Calculated properties

- orthorhombic Mg2N3Ta [Cmc2_1, No. 36]: the RPA on two polymorphs (on r2SCAN's orbitals) E_RPA − E_RPA(other polymorph) 79 meV/atom
- orthorhombic Ni2Si [Pnma, No. 62]: the RPA on two polymorphs (on r2SCAN's orbitals) E_RPA − E_RPA(other polymorph) -4 meV/atom